Computed values

When the (01-12) face of rhombohedral TmTlTe2 (R-3m, rhombohedral) (Te termination above TlTm, from the bulk band edges) is calculated with HSE (remark: 4f levels left out), the valence band maximum below the vacuum level is 4.85 eV. We ran r²SCAN+rVV10 on the (100) face of tetragonal Al4MnZnSe8 (P-4, tetragonal) (Se termination above Se (out of 3 Se) and ZnAl2, from the bulk band edges) and found that its valence band maximum below the vacuum level is 6.95 eV. When the (101) face of orthorhombic BaCoSe2O6 (Pnma, orthorhombic) (Co termination above O, 2 O and Se, from the bulk band edges) is calculated with HSE, the valence band maximum below the vacuum level is 6.73 eV. We ran HSE on the (01-12) face of rhombohedral Ru3Hf2Sb2 (R3m, rhombohedral) (a half-occupied layer of Ru termination above 2 Sb, from the bulk band edges) and found that its valence band maximum below the vacuum level is 4.51 eV. When the (110) face of zircon-type TaBO4 (2 O termination above TaB, from the bulk band edges) is calculated with HSE, the valence band maximum below the vacuum level is 9.43 eV. We ran HSE on the (10-12) surface of RbScCr2O8 (P-3m1) (ending in O over O and CrO2, from the bulk band edges) and found that its valence band maximum below the vacuum level is 8.63 eV. We ran r²SCAN on the (120) face of orthorhombic MgCaOS (Pca21, orthorhombic) (CaS termination above MgO, from the bulk band edges) and found that its valence band maximum below the vacuum level is 5.31 eV. When the (0001) face of rhombohedral TaNS (R-3m, rhombohedral) (S termination above Ta, from the bulk band edges) is calculated with r²SCAN+rVV10, the valence band maximum below the vacuum level is 6.66 eV. When the (001) face of tetragonal GaCd2AgTe4 (I-42m, tetragonal) (a half-occupied layer of Cd termination above 2 Te, from the bulk band edges) is calculated with r²SCAN+rVV10, the valence band maximum below the vacuum level is 5.10 eV. When the (101) surface of ThGeO4 (I41/amd) (ending in Th over 2 O, from the bulk band edges) is calculated with HSE, the valence band maximum below the vacuum level is 6.03 eV. We ran HSE on the (10-10) face of hexagonal ZnO (P63mc, hexagonal) (Zn3O3 termination above Zn3O3, from the bulk band edges) and found that its valence band maximum below the vacuum level is 6.97 eV. In experiments on ZnO (zincite, P63mc), the ionisation energy is 7.8 eV (film, nanostructure, nanocrystalline coating, surface not cleaned in vacuum, XPS valence band edge). When the (10-10) surface of NaBeAs (P63/mmc) (ending in half a plane of Na over BeAs, from the bulk band edges) is calculated with r²SCAN, the valence band maximum below the vacuum level is 2.71 eV. When the (221) face of orthorhombic MgLaB3O7 (Cmme, orthorhombic) (a half-occupied layer of O termination above B, from the bulk band edges) is calculated with r²SCAN, the valence band maximum below the vacuum level is 7.27 eV. We ran HSE on the (011) face of orthorhombic CuBSeS (I212121, orthorhombic) (S termination above B, from the bulk band edges) and found that its valence band maximum below the vacuum level is 6.05 eV. When the (001) face of monoclinic SiSeS (C2/m, monoclinic) (Se termination above S, from the bulk band edges) is calculated with r²SCAN+rVV10, the valence band maximum below the vacuum level is 5.96 eV. We ran HSE on the (110) face of monoclinic IrCuSr3O6 (C2/c, monoclinic) (Cu termination above O, from the bulk band edges) and found that its valence band maximum below the vacuum level is 4.52 eV. We ran HSE on the (20-1) surface of Bi6ZnO8(SO4)2 (C2) (ending in Bi over Bi and O, from the bulk band edges) and found that its valence band maximum below the vacuum level is 5.03 eV. When the (10-14) face of minrecordite CaZnC2O6 (O termination above O and C, from the bulk band edges) is calculated with HSE, the valence band maximum below the vacuum level is 7.72 eV. When the (10-1) surface of Ba2CaUO6 (P21/c) (ending in O over O, from the bulk band edges) is calculated with r²SCAN, the valence band maximum below the vacuum level is 5.79 eV. When the (10-10) face of hexagonal Tb3WO9B (P63, hexagonal) (O termination above O and O, from the bulk band edges) is calculated with r²SCAN (remark: 4f levels left out), the valence band maximum below the vacuum level is 7.42 eV. When the (110) face of cubic Ga3InAs4 (P-43m, cubic) (Ga2As2 termination above InGaAs2, from the bulk band edges) is calculated with r²SCAN+rVV10, the valence band maximum below the vacuum level is 5.18 eV. We ran r²SCAN+rVV10 on the (1-10) face of triclinic C22H18CuN10O14S4 (P-1, triclinic) (O termination above a half-occupied layer of O2N2H2, H, C2O and N, from the bulk band edges) and found that its valence band maximum below the vacuum level is 6.19 eV. When the (110) face of tetragonal Cu2CaO4 (I41/a, tetragonal) (a half-occupied layer of Ca termination above O, from the bulk band edges) is calculated with r²SCAN, the valence band maximum below the vacuum level is 5.95 eV. We ran HSE on the (100) face of tetragonal Ge3Si (P-4m2, tetragonal) (GeSi termination above 2 Ge, from the bulk band edges) and found that its valence band maximum below the vacuum level is 5.08 eV.